{"compound": "Au3Ag2", "space_group": "I4/mmm", "method": "rMS-RPBEl", "remark": "doubtful", "mean density of states in a window of roughly ±0.2 eV centred on EF [states/eV per atom]": 0.302}
{"compound": "LaPd₂Al₄Si", "space_group": "No. 129", "method": "r²SCAN", "mean density of states in a window of roughly ±0.4 eV centred on EF [states/eV per atom]": 0.334}
{"compound": "MnTiF₆", "space_group": "No. 225", "method": "PBEsol+DMFT", "long-time d-shell moment in the paramagnet (maximum over sites) [μ_B]": 4.906, "largest instantaneous d-shell moment m_inst [μ_B]": 4.915}
{"compound": "Tl₂InWO₃F₃", "space_group": "No. 146", "method": "SCAN+rVV10", "remark": "doubtful: it includes the strain energy of another functional's geometry", "enthalpy of formation [eV/atom]": -2.02}